Calculated properties

[r2SCAN+rVV10] Q³ α-cristobalite SiO2(101) surface (4.9 SiOH nm⁻²), gain peak (mostly the antisymmetric deformation of CH3 bonded to C; the higher in wavenumber of 2 such) in the infrared difference spectrum (after less before, reacting groups only, field normal to the surface, 20 cm-1 line width) of the step O-H* + Hf(MeCp)2Me(OMe) → O-Hf(MeCp)2Me* + MeOH, A_cell = 1.6 nm² (remark: such values missed their lab check in r2SCAN+rVV10; the product may have lower forms): harmonic wavenumber = 1493 cm-1
[RPBE at r2SCAN's lattice] cubic zinc monoselenide, Cl–In complex (Cl_Se–In_Zn), charge 0, Cs symmetry, local vibrational mode: the only one (remark: the structure may be metastable in r2SCAN): harmonic frequency calculated in the 64-atom host supercell with one k-point = 261 cm-1
[r2SCAN+rVV10] aminated monoclinic HfO2(001) with 3.8 bridging NH2 and 3.8 bridging OH per nm², band of the twist of NH2 bonded to two Hf (mixed with the wag of NH2 bonded to two Hf; 3 modes per cell) at the reacting site before the step N-H* + HfCl4 → N-HfCl3* + HCl, A_cell = 1.1 nm² (remark: such values missed their lab check in r2SCAN+rVV10): intensity-weighted centroid of the harmonic frequencies = 688 cm-1
[RPBE at r2SCAN's lattice] baddeleyite (zirconium oxide), C–Sr complex (C_O–Sr_Zr), charge -2, at a 4-fold site of O, C1 symmetry, local vibrational mode: the only one, an asymmetric Zr-C-Zr stretch (remark: its lab check passed, but had no case like this; the structure may be metastable in r2SCAN): harmonic wavenumber = 863 cm-1
[r2SCAN+rVV10] hydrogen-terminated diamond (111) surface with one H on each surface C, band of the C-H stretch of CH bonded to three C (the lower in wavenumber of 2 such; one mode per cell) at the reacting site after the step C-H* + Hf(NMe2)4 → C-Hf(NMe2)3* + HNMe2, A_cell = 0.9 nm² (remark: the product may have lower forms): harmonic wavenumber = 2848 cm-1, anharmonic wavenumber ν̃_anh (Morse approximation) = 2707 cm-1, ω_harm (D in place of H) = 2091 cm-1
[PBEsol at r2SCAN's lattice] wurtzite GaN (P63mc), interstitial Be, charge +2, C3v symmetry, local vibrational mode: the highest of 3, 2-fold degenerate: harmonic wavenumber = 812 cm-1
[GGA-PBEsol] β-Si3N4(0001) functionalized with NH2 at 6.0/nm² and NH at 6.0/nm², band of the antisymmetric Si-N stretch of NH bonded to two Si (one mode per cell) at the reacting site after the step N-H* + SiCl4 → N-SiCl3* + HCl, A_cell = 1.5 nm² (remark: such values missed their lab check in r2SCAN+rVV10; the product may have lower forms): harmonic wavenumber = 1023 cm-1
[RPBE at r2SCAN's lattice] MgO (Fm-3m), B on Mg's site next to Ga on Mg's site, charge 0, Cs symmetry, local vibrational mode: the 3rd highest of 3, mainly a stretch of Ga-B (remark: its lab check passed, but had no case like this; may lie within the host's longitudinal optical band): harmonic wavenumber = 705 cm-1
[rev-vdW-DF2] uncovered (0001) face of ruthenium, band of the symmetric Ti-Cl stretch of Cl bonded to Ru and Ti (mixed with the Ru-Cl stretch of Cl bonded to Ru and Ti; one mode per cell) at the reacting site before the step TiCl3* → TiCl2* + Cl* (earlier: TiCl4 dissociates at its bond to Cl), A_cell = 1.0 nm² (remark: such values missed their lab check in r2SCAN+rVV10): harmonic wavenumber = 303 cm-1
[r²SCAN] cubic gallium monoarsenide, Be–Si complex (Be_Ga–Si_Ga), charge 0, Cs symmetry, local vibrational mode: the 6th highest of 6: harmonic wavenumber = 364 cm-1, harmonic frequency with the defect's ²⁸Si replaced by ³⁰Si = 354 cm-1
[RPBE at r2SCAN's lattice] cubic boron monoarsenide, vacancy–H complex (V_B–H_i), charge 0, C3v symmetry, local vibrational mode: the highest of 2, mainly a stretch of As-H: harmonic frequency calculated in the 64-atom host supercell with one k-point = 2026 cm-1
[HSE06 at r2SCAN's lattice] α-quartz germanium oxide, N–H complex (N_O–H_i), charge +1, C1 symmetry, local vibrational mode: the 3rd highest of 3, an asymmetric Ge-N-Ge stretch, in a phonon gap (remark: its lab check passed, but had no case like this): harmonic wavenumber = 667 cm-1